* ScZrTi2As2 (#107): DFT (r2SCAN) width of the hyperbolic energy window 0.00 eV, chroma 5, lightness in CIE L*a*b* colour space 76.2, a* value 0.00, b* (yellowness/blueness) 5, smallest eigenvalue of the plasma frequency tensor 1.71 eV
* SrPtZn (#62): DFT (r2SCAN) spin polarization of the current (negative for minority spin) 0.00 %, minimum plasma frequency over all directions 3.76 eV, maximum plasma frequency over all directions 4.58 eV, ρ × λ 20.7 10⁻¹⁶ Ω m², product of bulk resistivity and mean free path along the most favourable axis 16.9 10⁻¹⁶ Ω m², resistivity × electron MFP, worst axis 24.3 10⁻¹⁶ Ω m²